evGW0 from r2SCAN run on LaGaTeO₆ in P3̄1c, #163 finished: smallest direct gap from eigenvalue self-consistent GW0 = 6.41 eV
DFT-r2SCAN run on Ag16Cu8PtP7Se32 in P1 finished: V/N = 22.9 A^3/atom